Computed values

Crystal  Symmetry  System  Functional  Remark  Result
Hg2Zn4SeTe5  P3m1  -  GGA-PBEsol  -  V/N 29.1 Å^3/atom
BaAsPN4  Cc  -  GGA-PBEsol  -  hole effective mass (harmonic mean over directions) 3.013 m₀; Hill-averaged shear modulus GH 57.49 GPa; E_VRH 145.2 GPa; polycrystalline Poisson's ratio ν (Hill average) 0.262; polycrystalline longitudinal sound velocity 5.979 km/s
SrTlO6I  P312  -  AK13  doubtful  hole effective mass (harmonic mean over directions) 7.944 m₀
CsK2RbAu2P2  Pm  -2% biaxial strain in the (001) plane  HSE  without LO-TO splitting  highest phonon wavenumber at q = 0 (without LO–TO splitting) 309 cm^-1